Calculated properties

| formula | symmetry | system | theory | remark | result |
|---|---|---|---|---|---|
| HgZn$_3$S$_3$Se | P3m1 | In$_{\mathrm{Zn}}$ center (site 6 of 6), substituted fraction x = 1/18 | hybrid DFT (HSE06) | - | calculated ε(lowest unoccupied) − ε(highest occupied) 0.000 eV |
| L-Mg$_2$NF (110) surface | - | t$_{film}$ = 5.9 Å | SevenNet-l3i5 (machine-learned potential) | - | surface energy per unit area 1.74 J/m^2 |
| LiPoO2Br | P21/m | (001) surface, 7.2 Å film | SG4 | doubtful: it includes the strain energy of another functional's geometry | surface energy per unit area 0.72 J/m^2 |
| Ti$_4$Co$_3$Pd | R$\bar{3}$m | neutral V$_{\mathrm{Co}}$ center (14-fold site), supercell of 32 atoms | DFT-PBEsol | doubtful | cell spin magnetic moment 0.000 μ_B |
| In$_7$P$_4$As$_2$Sb | Cm | neutral V$_{\mathrm{In}}$ center (site 6 of 7), supercell size: 42 atoms, reference: pure elements | r2SCAN+D3(BJ) | - | E$_f$ 4.46 eV |
| La$_2$Ni$_2$O$_5$ | C2/c | Se$_{\mathrm{O}}$ center (4-fold site), substituted fraction x = 1/20 | r2SCAN+rVV10 | - | calculated largest energy gap near the Fermi level 0.652 eV; calculated ε(lowest unoccupied) − ε(highest occupied) 0.652 eV |
| In5Al | Cmmm | neutral Al vacancy, 36-atom cell | DFT-PBEsol | - | DOS near E$_F$ (about ±0.4 eV) 0.462 states/eV per atom |
| La4As2TeS | Imma | (110) surface, 15.3 Å film | hybrid DFT (HSE06) | - | DOS near E$_F$ (about ±0.2 eV) 0.389 states/eV per atom |
| TaZrS$_4$ | P2/m | neutral V$_{\mathrm{Zr}}$ center, supercell size: 24 atoms, reference: pure elements | rVV10 | - | E$_f$ 4.40 eV |
| WTaAs$_3$ (100) surface | C2/m | t$_{film}$ = 16.6 Å | HSE12s | - | vacuum work function 4.99 eV |
| SrRuGa (101) surface | P4/nmm | t$_{film}$ = 15.1 Å | DFT (r2SCAN) | - | mean nearest-neighbor separation 2.657 Å; slab thickness between the outermost nuclei 14.23 Å; minimum interatomic distance 2.427 Å |
| HfNiSi$_3$ (010) surface | Cmmm | t$_{film}$ = 10.1 Å | HISS | - | vacuum work function 5.66 eV |
| HfTi$_3$Zn$_8$ | P3m1 | - | DFT (r2SCAN) | - | DOS near E$_F$ (about ±0.4 eV) 0.435 states/eV per atom; spin polarisation near the Fermi level -5.98 %; largest on-site spin moment 1.427 μ_B |
| YZr3 | P63/mmc | (10-11) surface, 7.7 Å film | WC | - | DOS near E$_F$ (about ±0.2 eV) 1.150 states/eV per atom |
| Ni3Ge | P63/mmc | neutral Ge-on-Ni antisite, 24-atom cell | DFT (r2SCAN) | - | mean outward displacement of first-shell atoms from the defect site 0.019 Å; greatest distance moved by any host atom 0.172 Å |
| CaMg$_2$S$_3$ (11$\bar{2}$0) surface | P$\bar{3}$m1 | t$_{film}$ = 9.4 Å | revTPSS | doubtful: it includes the strain energy of another functional's geometry | surface energy per unit area 0.96 J/m^2 |
| TiIr2Cu | P4/mmm | neutral Ti vacancy, 32-atom cell | r2SCAN+SOC | - | DOS near E$_F$ (about ±0.4 eV) 0.805 states/eV per atom |
| CoPdNi$_2$ | I$\bar{4}$m2 | - | DFT-PBEsol | - | magnetic moment per atom 0.85 μB per atom |
| CoAlGe (100) surface | P4/nmm | t$_{film}$ = 11.7 Å | optB86b-vdW | doubtful: it includes the strain energy of another functional's geometry | surface energy per unit area 1.57 J/m^2 |
| ZrGeSi$_2$O$_8$ | Pm | - | DFT-PBEsol | - | average volume per atom 9.4 A^3/atom |
| K3LaBr6 | R-3 | (11-20) surface, 4.1 Å film | hybrid DFT (HSE06) | - | calculated minimum direct energy gap 3.616 eV |
| gamma-titanium aluminide | P4/mmm | neutral V$_{\mathrm{Al}}$ center, 32-site supercell, μ_Al at the Al-rich limit | PET-MAD-S 1.6 (machine-learned potential) | - | E$_f$ 3.03 eV |
| Ta$_2$Sn$_3$SSe$_9$ | P3m1 | neutral V$_{\mathrm{Se}}$ center (site 2 of 9), supercell size: 45 atoms, reference: pure elements | rev-vdW-DF2 | - | E$_f$ 2.60 eV |
| Al$_3$B$_5$N$_5$P$_3$ | Cm | - | DFT (LDA) | - | average electron effective mass 0.94 m_e |